Computed values

Formula	Symmetry	System	Theory	Result
Rb2MnSnI6	R-3, rhombohedral	-	r²SCAN+U+rVV10 shifted to the HSE06 gap	computed onset–gap separation (E_onset − E_gap) 0.25 eV; energy at which direct absorption first reaches 10 per micrometre 2.90 eV; α_dir(589 nm) 0.00 per μm; photovoltaic efficiency limit of a 0.5 μm film from direct optical transitions 8.9 %
YPd4ZnAl2	R-3m, rhombohedral	-	DFT (r2SCAN)	free-carrier plasma frequency 5.43 eV; rms band velocity at the Fermi level 6.89 ×10⁵ m/s; product of resistivity and mean free path 12.4 ×10⁻¹⁶ Ω m²; smallest principal plasma frequency 4.38 eV; maximum plasma frequency 5.88 eV; ρλ product along the best axis 10.4 ×10⁻¹⁶ Ω m²
CoNi4Zn3	P4/mmm	-	DFT (r2SCAN)	atomic volume 11.4 Å3/atom
C16H20MnN2O18	P-1	-	r²SCAN+U+rVV10	per-atom electron population of the occupied C(2p) states 2.4; VBM-referenced center of mass of the occupied C 2p partial DOS -5.97 eV; per-atom electron population of the occupied O(2p) states 4.7; VBM-referenced center of mass of the occupied O 2p partial DOS -5.06 eV
Na3CdIn3Br8	R-3m, rhombohedral	-	hybrid DFT (HSE06)	computed direct band gap 3.43 eV; computed band gap in the presence of spin-orbit coupling 2.85 eV
PdPt3Ga4	R3	-	DFT (r2SCAN)	absorptive part of the interband relative permittivity at 3 eV 18; absorptive part of the interband relative permittivity at 5 eV 7.6
La3Cu4Au2	C2/m	-	DFT (r2SCAN)	reflectance dip wavelength 510 nm; reflectivity at the dip wavelength 37 %
Pd8In2Sn	Immm, orthorhombic	119Sn Mössbauer spectrum	DFT (r2SCAN)	chemical isomer shift of tin relative to SnO2 or CaSnO3 1.51 mm/s; QS(Sn) -0.60 mm/s; principal EFG component V_zz at the Sn site 6.85 ×10²¹ V/m²; quadrupole asymmetry parameter for tin 0.59
TaV2PtN	P4/mmm	-	DFT (r2SCAN)	free-carrier plasma frequency 3.70 eV; rms band velocity at the Fermi level 4.49 ×10⁵ m/s; product of resistivity and mean free path 17.0 ×10⁻¹⁶ Ω m²; smallest principal plasma frequency 3.00 eV; maximum plasma frequency 4.01 eV; ρλ product along the best axis 15.2 ×10⁻¹⁶ Ω m²
KMo3Se3	P63/m, hexagonal	-	DFT (r2SCAN)	principal EFG component V_zz at the K site 0.63 ×10²¹ V/m²; quadrupole asymmetry parameter for potassium 0.00; magnitude of C_Q(K) 0.919 MHz; highest NQR transition frequency for K 0.460 MHz; principal EFG component V_zz at the Mo site -6.53 ×10²¹ V/m²; quadrupole asymmetry parameter for molybdenum 0.72
GaSiP3	Pnma, orthorhombic	-	DFT (r2SCAN)	C_abs/V of a small sphere in water (400–700 nm) 5.1 μm²/μm³; C_abs/V of a small sphere in water (700–1350 nm) 0.63 μm²/μm³
SrCu5Ga2	Immm, orthorhombic	-	DFT (r2SCAN)	minimum Cu–Cu interatomic distance 2.41 Å; distance between the nearest copper and gallium atoms 2.41 Å; distance between the nearest strontium and gallium atoms 3.17 Å